Calculated properties

[r2SCAN] YPdAs [P6₃/mmc, No. 194]: wavelength of the reflectance dip = 410 nm, reflectance at the dip = 34 %
[r2SCAN] SrPtCuAl5 [Imm2]: wavelength of the reflectance dip = 720 nm, reflectance at the dip = 53 %
[r2SCAN] Zr₆NiSn₂ [P6̄2m, No. 189]: wavelength of the reflectance dip = 390 nm, reflectance at the dip = 43 %
[r2SCAN] Y₃IrAgAuIn₃ [P6̄, No. 174]: wavelength of the reflectance dip = 440 nm, reflectance at the dip = 47 %
[r2SCAN+rVV10] AuSnGeAs [R3m, No. 160]: wavelength of the reflectance dip = 430 nm, reflectance at the dip = 38 %
[r2SCAN] Ti₂Mn₂Sn [Cmmm, No. 65]: wavelength of the reflectance dip = 600 nm, reflectance at the dip = 49 %
[r2SCAN] AgIn₃ [R3̄m, No. 166]: wavelength of the reflectance dip = 670 nm, reflectance at the dip = 81 %
[r2SCAN+rVV10] CuSbSe₂ [R3m, No. 160]: wavelength of the reflectance dip = 480 nm, reflectance at the dip = 41 %
[r2SCAN] Y₂ScRhGa₃Si₂ [Amm2, No. 38]: wavelength of the reflectance dip = 550 nm, reflectance at the dip = 47 %
[r2SCAN] MgCu₂As₂ [I4/mmm, No. 139]: wavelength of the reflectance dip = 540 nm, reflectance at the dip = 41 %
[r2SCAN] YSc₃ [P6₃/mmc, No. 194]: wavelength of the reflectance dip = 720 nm, reflectance at the dip = 50 %
[r2SCAN] PrMgSi₂ [I4₁/amd, No. 141]: wavelength of the reflectance dip = 440 nm, reflectance at the dip = 50 %